{"formula": "HfZr3C2", "sg": "R-3m", "case": "plane: (0 0 1), along: 1 0 0", "xc": "DFT (r2SCAN)", "ideal strength τ_max for (001)[100] shear [GPa]": 9.9, "shear strain at peak stress [%]": 25}